Relaxed structures from a DFT study of interstitial F next to interstitial O in Ge (Fd-3m); at the measured lattice

They can include metastable forms, forms that only their symmetry keeps from distorting, and reference structures, such as a clean host or a free molecule. Many lattices were held, and may come from another functional. Learned potentials proposed many of the starting structures, and made any amorphous part.

A supercell with the defect (1 F, 64 Ge and 1 O atoms, charge +1), relaxed in r2SCAN:
66
Lattice="-11.3141 0.0001 0 -0.0001 11.3155 0 0 0 -11.3156" pbc="T T T"
Ge -4.944 6.354 -10.664
Ge -4.939 0.712 -10.608
Ge -7.79 3.52 -10.625
Ge -2.123 3.555 -10.622
Ge -10.61 6.358 -10.609
Ge -7.777 9.215 -10.615
Ge -2.123 9.162 -10.596
Ge -10.513 0.73 -10.502
Ge -6.389 7.719 -9.281
Ge -6.35 2.14 -9.212
Ge -0.715 2.139 -9.199
Ge -9.209 4.926 -9.209
Ge -3.504 5.022 -9.245
Ge -0.702 7.767 -9.185
Ge -3.55 10.585 -9.211
Ge -9.094 10.639 -9.11
Ge -4.961 3.651 -7.888
Ge -4.951 9.076 -7.892
Ge -2.132 0.693 -7.818
Ge -10.619 3.529 -7.772
Ge -7.813 6.363 -7.812
Ge -2.099 6.357 -7.754
Ge -10.607 9.212 -7.8
Ge -7.676 0.745 -7.682
Ge -3.489 2.276 -6.559
Ge -6.472 10.286 -6.462
Ge -6.379 4.984 -6.397
Ge -9.281 7.721 -6.393
Ge -3.552 7.768 -6.379
Ge -0.685 10.65 -6.388
Ge -9.195 2.142 -6.345
Ge -0.715 4.92 -6.339
O -5.232 10.81 -5.231
Ge -5.085 1.248 -5.081
Ge -7.883 3.668 -4.97
Ge -4.965 6.365 -4.963
Ge -2.115 9.217 -5.024
Ge -10.603 0.719 -4.94
Ge -2.136 3.522 -4.94
Ge -10.678 6.37 -4.938
Ge -7.909 9.078 -4.945
F -3.808 0.913 -3.738
Ge -3.552 4.951 -3.554
Ge -6.386 7.766 -3.557
Ge -0.713 2.098 -3.518
Ge -6.566 2.29 -3.481
Ge -9.246 5.034 -3.505
Ge -0.74 7.815 -3.536
Ge -9.219 10.586 -3.545
Ge -3.205 10.407 -3.216
Ge -7.81 0.678 -2.13
Ge -10.62 3.544 -2.132
Ge -4.929 3.513 -2.13
Ge -7.754 6.359 -2.095
Ge -2.137 6.364 -2.139
Ge -10.586 9.163 -2.1
Ge -4.995 9.182 -2.124
Ge -1.888 0.67 -1.895
Ge -9.206 2.118 -0.721
Ge -3.501 2.095 -0.703
Ge -6.341 4.913 -0.716
Ge -0.71 4.965 -0.723
Ge -9.172 7.766 -0.692
Ge -3.543 7.784 -0.732
Ge -6.357 10.632 -0.709
Ge -0.538 10.543 -0.534

A supercell with the defect (1 F, 64 Ge and 1 O atoms, charge +1), relaxed in HSE06:
66
Lattice="-11.3141 0.0001 0 -0.0001 11.3155 0 0 0 -11.3156" pbc="T T T"
Ge -4.947 6.354 -10.67
Ge -4.943 0.711 -10.606
Ge -7.788 3.524 -10.619
Ge -2.125 3.548 -10.617
Ge -10.61 6.36 -10.607
Ge -7.783 9.206 -10.613
Ge -2.125 9.169 -10.598
Ge -10.514 0.726 -10.504
Ge -6.389 7.716 -9.28
Ge -6.351 2.138 -9.208
Ge -0.712 2.135 -9.198
Ge -9.205 4.933 -9.205
Ge -3.509 5.021 -9.25
Ge -0.705 7.771 -9.188
Ge -3.549 10.59 -9.209
Ge -9.101 10.631 -9.111
Ge -4.962 3.651 -7.886
Ge -4.952 9.075 -7.894
Ge -2.13 0.694 -7.814
Ge -10.616 3.53 -7.776
Ge -7.808 6.363 -7.804
Ge -2.106 6.359 -7.761
Ge -10.612 9.207 -7.794
Ge -7.684 0.739 -7.689
Ge -3.484 2.284 -6.559
Ge -6.473 10.288 -6.467
Ge -0.714 4.925 -6.351
Ge -6.374 4.982 -6.39
Ge -9.278 7.721 -6.389
Ge -3.554 7.767 -6.38
Ge -0.689 10.647 -6.382
Ge -9.195 2.139 -6.35
O -5.239 10.827 -5.257
Ge -5.074 1.248 -5.078
Ge -7.881 3.661 -4.97
Ge -4.961 6.364 -4.956
Ge -2.116 9.208 -5.02
Ge -10.603 0.717 -4.942
Ge -2.13 3.531 -4.943
Ge -10.678 6.366 -4.943
Ge -7.907 9.081 -4.944
F -3.796 0.892 -3.751
Ge -6.385 7.768 -3.556
Ge -0.709 2.105 -3.523
Ge -6.56 2.287 -3.48
Ge -9.248 5.028 -3.51
Ge -3.545 4.954 -3.548
Ge -0.737 7.809 -3.537
Ge -9.215 10.592 -3.545
Ge -3.197 10.4 -3.205
Ge -7.808 0.68 -2.124
Ge -10.617 3.541 -2.127
Ge -4.931 3.519 -2.129
Ge -7.762 6.361 -2.101
Ge -2.13 6.363 -2.13
Ge -10.591 9.169 -2.107
Ge -4.999 9.181 -2.118
Ge -1.89 0.68 -1.898
Ge -9.201 2.12 -0.715
Ge -3.507 2.097 -0.703
Ge -6.349 4.917 -0.719
Ge -0.708 4.958 -0.715
Ge -9.18 7.769 -0.698
Ge -3.54 7.786 -0.73
Ge -6.362 10.628 -0.702
Ge -0.541 10.548 -0.541

A supercell with the defect (1 F, 64 Ge and 1 O atoms, charge +1), relaxed in PBEsol:
66
Lattice="-11.3141 0.0001 0 -0.0001 11.3155 0 0 0 -11.3156" pbc="T T T"
Ge -4.945 6.356 -10.677
Ge -4.941 0.711 -10.606
Ge -7.792 3.523 -10.62
Ge -2.128 3.55 -10.623
Ge -10.609 6.359 -10.606
Ge -7.785 9.21 -10.609
Ge -2.13 9.166 -10.603
Ge -10.509 0.729 -10.496
Ge -3.503 5.029 -9.255
Ge -6.391 7.712 -9.285
Ge -6.352 2.141 -9.211
Ge -0.714 2.141 -9.202
Ge -9.203 4.934 -9.203
Ge -0.706 7.772 -9.192
Ge -3.546 10.59 -9.209
Ge -9.082 10.643 -9.097
Ge -4.957 3.654 -7.896
Ge -4.944 9.068 -7.9
Ge -2.122 0.693 -7.819
Ge -10.614 3.528 -7.777
Ge -7.803 6.36 -7.801
Ge -2.097 6.355 -7.76
Ge -10.605 9.208 -7.804
Ge -7.653 0.745 -7.661
Ge -3.487 2.274 -6.569
Ge -6.368 4.977 -6.389
Ge -9.282 7.717 -6.394
Ge -3.55 7.762 -6.383
Ge -6.453 10.27 -6.445
Ge -0.676 10.648 -6.39
Ge -9.191 2.143 -6.347
Ge -0.715 4.916 -6.347
O -5.196 10.781 -5.207
Ge -5.103 1.239 -5.104
Ge -7.89 3.674 -4.968
Ge -4.961 6.364 -4.955
Ge -2.124 9.223 -5.037
Ge -10.602 0.721 -4.941
Ge -2.141 3.524 -4.944
Ge -10.688 6.37 -4.939
Ge -7.92 9.078 -4.938
F -3.809 0.957 -3.727
Ge -6.391 7.766 -3.557
Ge -0.717 2.103 -3.525
Ge -6.579 2.286 -3.479
Ge -9.256 5.04 -3.5
Ge -3.547 4.953 -3.547
Ge -0.752 7.825 -3.54
Ge -9.221 10.594 -3.54
Ge -3.223 10.418 -3.234
Ge -7.809 0.673 -2.117
Ge -10.621 3.537 -2.132
Ge -4.931 3.507 -2.135
Ge -7.759 6.36 -2.093
Ge -2.128 6.361 -2.133
Ge -10.592 9.164 -2.106
Ge -5.002 9.184 -2.128
Ge -1.89 0.671 -1.901
Ge -9.205 2.12 -0.717
Ge -3.504 2.093 -0.708
Ge -6.346 4.909 -0.721
Ge -0.706 4.958 -0.717
Ge -9.179 7.769 -0.695
Ge -3.541 7.79 -0.742
Ge -6.359 10.624 -0.698
Ge -0.535 10.541 -0.535

A supercell with the defect (1 F, 64 Ge and 1 O atoms, charge +1), relaxed in RPBE:
66
Lattice="-11.3141 0.0001 0 -0.0001 11.3155 0 0 0 -11.3156" pbc="T T T"
Ge -4.945 6.354 -10.684
Ge -4.94 0.714 -10.606
Ge -7.798 3.521 -10.621
Ge -2.128 3.554 -10.622
Ge -10.609 6.361 -10.606
Ge -7.787 9.216 -10.608
Ge -2.136 9.163 -10.605
Ge -10.501 0.729 -10.488
Ge -3.496 5.039 -9.256
Ge -6.397 7.706 -9.293
Ge -6.351 2.143 -9.213
Ge -0.716 2.138 -9.204
Ge -9.205 4.934 -9.202
Ge -0.706 7.775 -9.193
Ge -3.548 10.59 -9.21
Ge -9.068 10.653 -9.084
Ge -4.956 3.661 -7.904
Ge -4.945 9.06 -7.91
Ge -2.122 0.688 -7.821
Ge -10.615 3.525 -7.78
Ge -7.802 6.359 -7.8
Ge -2.091 6.359 -7.754
Ge -10.603 9.213 -7.809
Ge -7.636 0.755 -7.645
Ge -3.491 2.27 -6.579
Ge -6.366 4.975 -6.389
Ge -9.29 7.711 -6.398
Ge -3.551 7.763 -6.382
Ge -6.455 10.255 -6.446
Ge -0.674 10.649 -6.389
Ge -9.191 2.145 -6.345
Ge -0.716 4.908 -6.344
O -5.182 10.754 -5.194
Ge -5.122 1.229 -5.121
Ge -7.897 3.685 -4.967
Ge -4.96 6.365 -4.955
Ge -2.129 9.231 -5.037
Ge -10.602 0.724 -4.941
Ge -2.148 3.517 -4.946
Ge -10.695 6.37 -4.937
Ge -7.932 9.073 -4.937
F -3.8 0.988 -3.725
Ge -6.393 7.767 -3.558
Ge -0.718 2.105 -3.526
Ge -6.589 2.283 -3.485
Ge -9.258 5.049 -3.494
Ge -3.55 4.95 -3.546
Ge -0.761 7.826 -3.545
Ge -9.225 10.594 -3.539
Ge -3.207 10.424 -3.218
Ge -7.809 0.669 -2.118
Ge -10.619 3.539 -2.134
Ge -4.934 3.499 -2.14
Ge -7.753 6.361 -2.087
Ge -2.129 6.359 -2.135
Ge -10.596 9.159 -2.11
Ge -5.004 9.19 -2.135
Ge -1.872 0.678 -1.883
Ge -9.207 2.116 -0.72
Ge -3.503 2.096 -0.706
Ge -6.345 4.899 -0.721
Ge -0.704 4.958 -0.717
Ge -9.179 7.771 -0.694
Ge -3.545 7.791 -0.75
Ge -6.357 10.624 -0.698
Ge -0.525 10.532 -0.522
